Calculated properties

* BaCaRh6Ge4 in P6/mmm: DFT-PBEsol (remark: doubtful: the cell and its end members may not have kept one structure) energy of mixing from BaRh3Ge2 and CaRh3Ge2 in the P6/mmm structure 11.82 meV/atom